Simulation summary

crystal & space group & functional & remark & bulk over shear modulus & longitudinal sound speed [km/s] & transverse sound speed [km/s] & mean sound speed [km/s] & Debye temperature [K] & minimum lattice thermal conductivity [W/(m K)] \\
\hline
tetragonal NiPd$_6$Au & P4/mmm, #123 & r2SCAN & metallic, and in good metals electrons carry most of the heat & 3.57 & 4.43 & 2.00 & 2.26 & 273 & 0.78 \\